DFT results

monoclinic AlB₂BiO₆ [C2] was studied in r2SCAN+rVV10, where its shear elastic modulus equals 26 GPa and its Young's modulus E equals 62 GPa.

LiRuO3 [R-3] was studied in r²SCAN, where its shear elastic modulus equals 25 GPa and its Young's modulus E equals 67 GPa.

Within r²SCAN, trigonal Co₃GaTi₂ [P3̄m1] is found to have a shear elastic modulus of 104 GPa and a Young's modulus E of 262 GPa.

Within r²SCAN, Fe2In2O7 [Fd-3m] is found to have a shear elastic modulus of 105 GPa and a Young's modulus E of 273 GPa.

Within r2SCAN+rVV10, trigonal AuPdTl₃ [P3m1] is found to have a shear elastic modulus of 10 GPa and a Young's modulus E of 30 GPa.

hexagonal KSc₁₈Te₂₁ [P6̄2m] was studied in r2SCAN+rVV10, where its shear elastic modulus equals 19 GPa and its Young's modulus E equals 47 GPa.

tetragonal Al₁₂Ti [I4/m] was studied in r²SCAN, where its shear elastic modulus equals 46 GPa and its Young's modulus E equals 119 GPa.

Within r²SCAN, tetragonal Ge₄Mo₅Si₁₂TaW₂ [P4/mmm] is found to have a shear elastic modulus of 181 GPa and a Young's modulus E of 421 GPa.

Within r2SCAN+U, tetragonal O₁₂PtTi₅ [P4̄2₁m] is found to have a shear elastic modulus of 109 GPa and a Young's modulus E of 284 GPa.

Within r2SCAN+rVV10, PbY7Bi8Te24 [R3m] is found to have a shear elastic modulus of 15 GPa and a Young's modulus E of 37 GPa.

Within r²SCAN, monoclinic Ni₄Pd₄W₃ [C2/m] is found to have a shear elastic modulus of 91 GPa and a Young's modulus E of 243 GPa.

orthorhombic Ba₃NTe [Cmcm] was studied in r²SCAN, where its shear elastic modulus equals 11 GPa and its Young's modulus E equals 28 GPa.

Within r2SCAN+rVV10, TlSr2Cl5 [P21/c] is found to have a shear elastic modulus of 14 GPa and a Young's modulus E of 37 GPa.

Within r²SCAN, hexagonal AsNiSc [P6₃/mmc] is found to have a shear elastic modulus of 67 GPa and a Young's modulus E of 170 GPa.

Within r²SCAN, monoclinic Cr₂Cu₃IrO₆ [C2/m] is found to have a shear elastic modulus of 51 GPa and a Young's modulus E of 139 GPa.

Within r²SCAN, monoclinic Cu₇N₁₆Se₁₂Zr₁₆ [Pm] is found to have a shear elastic modulus of 60 GPa and a Young's modulus E of 157 GPa.